Calculated properties

Within DD-PBE0, Ca4Cl5P in C2/m, monoclinic is found to have a calculated band gap of 3.9 eV.

ordered NaBr0.25Cl0.75 in Amm2, orthorhombic was studied in HSE, where its calculated band gap equals 5.6 eV.